Computed values

formula	symmetry	theory	electron effective mass [electron masses]
Pb4MnSb3O13	Cm	r²SCAN+U	0.32